Calculated properties

* Zn5MgS4Se2 [P3m1]: optPBE-vdW orientationally averaged effective hole mass (harmonic average) 0.421 m0, polycrystalline shear modulus in the Voigt-Reuss-Hill approximation 26.98 GPa, isotropic Young's modulus in the Voigt–Reuss–Hill (VRH) scheme 70.58 GPa, C11 99.46 GPa, C12 45.89 GPa
* La2MgSiO6 [I4/m]: DFT (r2SCAN) orientationally averaged effective hole mass (harmonic average) 1.519 m0
* LiNa2As [P63/mmc]: DFT (PBEsol) orientationally averaged effective hole mass (harmonic average) 0.254 m0, polycrystalline shear modulus in the Voigt-Reuss-Hill approximation 20.60 GPa, isotropic Young's modulus in the Voigt–Reuss–Hill (VRH) scheme 49.39 GPa, C11 61.04 GPa, C12 15.06 GPa
* Sc2Sr2O2S3 [C2/m]: DFT (r2SCAN) orientationally averaged effective hole mass (harmonic average) 0.670 m0
* ordered PbS0.4Se0.6 [Immm]: hybrid DFT (HSE06) (remark: doubtful) orientationally averaged effective hole mass (harmonic average) 0.137 m0
* Cd3Zn5S6Se2 [P3m1]: DFT (PBEsol) orientationally averaged effective hole mass (harmonic average) 0.384 m0, polycrystalline shear modulus in the Voigt-Reuss-Hill approximation 23.92 GPa, isotropic Young's modulus in the Voigt–Reuss–Hill (VRH) scheme 64.08 GPa, C11 98.58 GPa, C12 50.39 GPa
* AlMnAgTe3 [Cm]: PBEsol+U (remark: not the ground state; doubtful) orientationally averaged effective hole mass (harmonic average) 0.207 m0
* PdNi2Na2Se4 [C2/m]: DFT (r2SCAN) orientationally averaged effective hole mass (harmonic average) 1.267 m0, highest Γ-point phonon frequency of the simulation cell 309.2 cm^-1, ΔH_mix relative to Na2Pd3Se4 (Fmmm) and Na2Ni3Se4 (Fmmm) -3.802 meV atom⁻¹
* HgRb2GeSe4 [I-4]: DFT (r2SCAN) orientationally averaged effective hole mass (harmonic average) 0.775 m0
* Sr2HfSe4 [I4/mmm]: OFR2 orientationally averaged effective hole mass (harmonic average) 0.666 m0
* ScCsSTe [R3m]: TM orientationally averaged effective hole mass (harmonic average) 0.364 m0
* In3Sc2YTeS5 [Cm]: hybrid DFT (HSE06) (remark: doubtful) orientationally averaged effective hole mass (harmonic average) 0.589 m0